* orthorhombic PbZrO₃, arsenic at an interstitial site: r2SCAN arsenic Bader net charge at a total defect charge of +5 2.22 e, arsenic Bader net charge at a total defect charge of +3 1.42 e, arsenic Bader net charge at a total defect charge of +2 1.12 e, arsenic Bader net charge at a total defect charge of -1 -0.35 e, arsenic Bader net charge at a total defect charge of -3 -1.22 e